DFT results

r2SCAN gives YCd in R-3m a N(E) within ~0.4 eV of EF of 0.801 states/eV per atom.